Simulation summary

Ar at the Cu/TiN coincidence phase boundary with (111) planes facing each other and N-terminated TiN, site of lowest segregation energy, one solute atom per 0.66 nm², near-coincidence match of 4:3 surface cells, in-plane rotation 30°, misfit accommodated by straining TiN -2.4% and -2.4% | r2SCAN (remark: an idealized interface, with no sites tried inside the TiN) | shortest Ar-Cu distance from the solute: 2.48 Å | shortest Ar-N distance from the solute: 2.57 Å | shortest Ar-Ti distance from the solute: 3.24 Å | Bader charge of the Ar solute: -0.11 e | Voronoi volume of the Ar solute: 12.8 Å³